Simulation summary

Mg3Pt2Cu intermetallic (space group Cmmm) by DFT-r2SCAN => calculated density 9.458 g/cm3, mean distance to the closest neighbouring atom 2.709 Å, cell parameter a 4.221 Å, b 12.71 Å, unit-cell parameter c 3.447 Å, average Pt-site bond length (14 nearest neighbors) 2.908 Å
zirconium lithium sulfide (Zr2LiS4) (space group P2/m) by DFT-PBEsol => calculated density 3.826 g/cm3, mean distance to the closest neighbouring atom 2.566 Å, cell parameter a 6.162 Å, b 3.563 Å, unit-cell parameter c 6.279 Å, lattice parameter β (conventional cell) 90.24 deg
CuAu-ordered silver indium selenide by DFT-r2SCAN => calculated density 5.640 g/cm3, mean distance to the closest neighbouring atom 2.625 Å, cell parameter a 4.215 Å, unit-cell parameter c 6.309 Å, average In-site bond length (4 nearest neighbors) 2.618 Å [expt.: AgInSe2 (chalcopyrite, I-42d): density 5.81 g/cm³ (X-ray)]
lanthanum copper arsenide (LaCuAs2) (space group R-3m) by DFT-PBEsol => calculated density 7.189 g/cm3, mean distance to the closest neighbouring atom 2.719 Å, cell parameter a 4.333 Å, unit-cell parameter c 15.01 Å, average Cu-site bond length (6 nearest neighbors) 2.596 Å
SnPb3 (space group Pm-3m) by DFT-PBEsol => calculated density 10.53 g/cm3, mean distance to the closest neighbouring atom 3.456 Å, cell parameter a 4.887 Å, Pb–neighbour distance averaged over the 12 closest atoms 3.456 Å, Sn–neighbour distance averaged over the 12 closest atoms 3.456 Å
La4Hf3ZrGe4 (space group C2/m) by DFT-r2SCAN => calculated density 8.067 g/cm3, mean distance to the closest neighbouring atom 2.981 Å, cell parameter a 6.066 Å, b 16.47 Å, unit-cell parameter c 6.068 Å, lattice parameter β (conventional cell) 90.51 deg
Zr2AgCu intermetallic (space group P4mm) by DFT-r2SCAN => calculated density 7.864 g/cm3, mean distance to the closest neighbouring atom 2.817 Å, cell parameter a 3.383 Å, unit-cell parameter c 6.528 Å, average Zr-site bond length (14 nearest neighbors) 3.139 Å
magnesium scandium gallium oxide (Mg3ScGaO6) (space group R3m) by DFT-r2SCAN => calculated density 3.732 g/cm3, mean distance to the closest neighbouring atom 1.963 Å, cell parameter a 3.287 Å, unit-cell parameter c 40.47 Å, average Sc-site bond length (6 nearest neighbors) 2.154 Å